First-principles data

Sn2SbAs5 (Fmm2) by PET-MAD-S 1.6 (machine-learned potential) (remark: doubtful: the cell and its end members may not have kept one structure) => SnSb3–SnAs3 mixing energy (Pmm2 endmembers as reference) -21.68 meV atom⁻¹
SnSb2As (Pmm2) by HSE (remark: doubtful: the cell and its end members may not have kept one structure) => SnSb3–SnAs3 mixing energy (Pmm2 endmembers as reference) 11.73 meV atom⁻¹